Calculated properties

Bi substituting for Te in β-Ag2Te (P21/c) (1 in 8) was studied in r2SCAN+D4, where its calculated energy gap between occupied and unoccupied states equals 0.000 eV. Within LAK, ordered InAs$_{0.2}$Sb$_{0.8}$ (I$\bar{4}$m2) is found to have a calculated energy gap between occupied and unoccupied states of 0.000 eV.